Simulation summary

At the DFT-r2SCAN level, CaSnC4N4S4 [#5] (at the lattice parameters of CaPbC4N4S4) (remark: without LO-TO splitting) shows a maximum zone-center phonon frequency (no LO-TO splitting) of 2127 cm^-1.
At the DFT-r2SCAN level, Cs2SeCl4Br2 [#139] ((001) biaxial strain, ε = +1.5%) (remark: without LO-TO splitting) shows a maximum zone-center phonon frequency (no LO-TO splitting) of 258 cm^-1.